At the PET-OMat-S (machine-learned potential) level, MoReSe4 in Cm (remark: doubtful: it includes the strain energy of another functional's geometry) shows a formation energy of -0.41 eV per atom. At the DFT-PBEsol level, MoFeBa2Se6 in I4/m (under 4.5 GPa pressure) (remark: doubtful) shows a theoretical band gap of 0.00 eV. According to mBJ, BaCaZr2O6 in P4/mmm (on the lattice of SrCaZr2O6) has a theoretical band gap of 4.27 eV. At the PBE+D3(BJ) level, WNbSe4 in C2/m ((100) biaxial strain, ε = +1%) (remark: doubtful) shows a density of states within about 0.4 eV of the Fermi level of 0.458 states/eV per atom. According to PET-MAD-S 1.6 (machine-learned potential), Pt5TlPb in P4/mmm has a shear modulus (Hill average) of 36.41 GPa, a Young's modulus (Hill average) of 100.8 GPa, an elastic constant C11 of 185.2 GPa, an elastic constant C12 of 130.0 GPa, an elastic constant C13 of 127.6 GPa and an elastic constant C33 of 168.8 GPa. At the DFT-PBE level, Li8WO6 in R-3 (+1.5% biaxial strain in the (0001) plane) (remark: doubtful) shows a density of states within about 0.4 eV of the Fermi level of 0.457 states/eV per atom. At the DFT-PBEsol level, antiperovskite InSc3N ((001) biaxial strain, ε = -3%) shows a lowest optical phonon at the zone centre (negative if imaginary) of 159.2 cm⁻¹. According to PBE+U, Cr2P2VO8 in P21/c has a largest spin moment on one atom of 3.750 μB. According to GW (G₀W₀@PBE), Mg3CTe in Pm-3m (-2.4% biaxial strain in the (001) plane) has a theoretical smallest direct gap of 0.914 eV. According to r2SCAN+D3(BJ), Ga4TeSe3 in P-3m1 (P-3m1 ordering, 17% unlike pairs) has a lattice constant a of 3.837 Å, a lattice constant c of 32.56 Å, a density of 5.148 g/cm³ and a mean distance to the nearest neighbour of 2.470 Å. According to DFT (r2SCAN), NbZrHf2O8 in Cmmm has a density of 7.466 g/cm³, a mean distance to the nearest neighbour of 2.058 Å, a lattice constant a of 6.812 Å, a lattice constant b of 6.875 Å, a lattice constant c of 6.355 Å and a mean distance from the Nb site to its 6 nearest neighbours of 2.054 Å. According to PBE0@PBE, SiGe in P63/mmc (ε = +2.4% along [11-20], all other strain components zero) has a theoretical smallest direct gap of 1.632 eV.